First-principles data

formula; case; method; remark; result
bare (-111) surface of monoclinic ZrO2; "F atom (bonded to W; F-W 1.83 Å; one of 2 alike) of intact adsorbed WF6, adsorbed at a surface density of 0.75 × 10¹⁴ per cm²"; HSE06 ΔSCF on r²SCAN+rVV10 geometries; "its lab check passed, but had no case like this; at best metastable, as a reacted form is lower; less sure, as electrons probably drifted into a level that the hole pulls down"; EB(F 1s) (adsorbate-free surface E_vac = 0, calibrated to one experimental line) 691.18 eV
β-Si3N4(0001) surface with 6.0 NH2 and 6.0 NH groups per nm²; "F atom (in C5H4F3O2, which has no bond to the surface; bonded to C; one of 3 alike) of reacted trifluoroacetylacetone (enol) (split into C5H4F3O2 (with no bond to the surface) and H (on N)), adsorbed at a surface density of 0.67 × 10¹⁴ per cm²"; HSE06 ΔSCF on r²SCAN+rVV10 geometries; "its lab check passed, but had no case like this; other products may be lower"; EB(F 1s) (adsorbate-free surface E_vac = 0, calibrated to one experimental line) 691.84 eV
hydroxylated (001) face of anatase-phase TiO2 bearing 4.7 terminal OH groups per square nanometer; F atom (bonded to Cl, and to Ti of the surface) of intact adsorbed ClF3, adsorbed at a surface density of 0.78 × 10¹⁴ per cm²; HSE06 ΔSCF on r²SCAN+rVV10 geometries; "its lab check passed, but had no case like this; the real surface's full reconstruction is left out; partly dissociated, with a bond stretched by over 18%; less sure, as electrons probably drifted into a level that the hole pulls down"; EB(F 1s) (adsorbate-free surface E_vac = 0, calibrated to one experimental line) 691.88 eV
fluorinated m-HfO2(-111) at a coverage of 18.3 F atoms nm⁻²; F atom (bonded to C, and to Hf of the surface) of intact adsorbed CHF3, adsorbed at a surface density of 0.76 × 10¹⁴ per cm²; HSE06 ΔSCF on r²SCAN+rVV10 geometries; "its lab check passed, but had no case like this; the surface is metastable, as it has a lower form"; EB(F 1s) (adsorbate-free surface E_vac = 0, calibrated to one experimental line) 694.21 eV
fluorinated β-Ga2O3(010), 2.9/nm² terminal F and 8.7/nm² bridging F; "surface F atom (bonded to Ga, and to Si of the adsorbate; 0.1 Å below the adsorbate-free surface's top heavy atom) beside reacted SiMe3Cl (split into C3H9Si (on F) and Cl (on Ga)), adsorbed at a surface density of 0.73 × 10¹⁴ per cm²"; r²SCAN ΔSCF on r²SCAN+rVV10 geometries; "its lab check passed, but had no case like this; the surface is metastable, as it has a lower form; other products may be lower"; EB(F 1s) (adsorbate-free surface E_vac = 0, calibrated to one experimental line) 692.89 eV
Si(111), with one CH3 on each top Si atom; F atom (bonded to Si of the surface) of reacted XeF2 (split into Xe (with no bond to the surface), CH3F (with CH3 from the slab, with no bond to the surface) and F (on Si)), coverage 0.87 per nm²; PBEsol ΔSCF on r²SCAN+rVV10 geometries; "its lab check passed, but had no case like this; other products may be lower"; EB(F 1s) (adsorbate-free surface E_vac = 0, calibrated to one experimental line) 689.41 eV
adsorbate-free Co (0001) facet; "F atom (bonded to C; one of 3 alike) of intact adsorbed CF3COOH, adsorbed at a surface density of 1.19 × 10¹⁴ per cm²"; PBEsol ΔSCF on r²SCAN+rVV10 geometries; its lab check passed, but had no case like this; F 1s core-level binding energy (CLBE, Fermi-level reference, aligned to one measured peak) 687.49 eV
(0001) surface of AlN with three fluorine atoms for every four outermost aluminum atoms; "surface F atom (bonded to Al; 0.1 Å below the adsorbate-free surface's top heavy atom; one of 4 alike) beside intact adsorbed BCl3, adsorbed at a surface density of 1.00 × 10¹⁴ per cm²"; r²SCAN ΔSCF on r²SCAN+rVV10 geometries; "its lab check passed, but had no case like this; the slab has an unscreened polarization field; the slab's own field lowers the top's lines by roughly 0.55 eV against the substrate's; a bond of the surface opens"; EB(F 1s) (adsorbate-free surface E_vac = 0, calibrated to one experimental line) 690.13 eV
clean cubic TaN(100) in a distorted geometry; "F atom (bonded to C; one of 2 alike) of intact adsorbed CHF3, adsorbed at a surface density of 0.65 × 10¹⁴ per cm²"; r²SCAN ΔSCF on r²SCAN+rVV10 geometries; "its lab check passed, but had no case like this; the thin slab distorts; the surface is metastable, as it has a lower form; the slab is probably too thin, so it may be 0.4 eV off; the hole is probably overscreened in this small cell"; F 1s core-level binding energy (CLBE, Fermi-level reference, aligned to one measured peak) 690.05 eV